{"formula": "Ca₂LaInS₄", "sg": "Imma, #74", "case": "Imma ordering, 46% unlike pairs", "xc": "r2SCANh", "remark": "doubtful: it includes the strain energy of another functional's geometry", "energy difference ΔE with respect to the P2/m ordered configuration [meV atom⁻¹]": 0.002}
{"formula": "Y4SiGeTe2", "sg": "Cmmm", "xc": "optB88-vdW", "remark": "doubtful: it includes the strain energy of another functional's geometry", "energy difference ΔE with respect to the P2/m ordered configuration [meV atom⁻¹]": 98.78}